* bare monoclinic HfO2(001), surface Hf atom (bonded to 5 O, and to Cl of the adsorbate; 0.7 Å below the adsorbate-free surface's top heavy atom) beside reacted TaCl5 (split into Cl4Ta (on Hf and O) and Cl (on Hf)), coverage 0.95 per nm²: HSE06 ΔSCF on r²SCAN+rVV10 geometries (remark: its lab check passed, but had no case like this; the surface is metastable, as it has a lower form; other products may be lower; less sure for a transition metal in a compound) core-level Hf 4f7/2 binding-energy shift (relative to the substrate's own line) 0.22 eV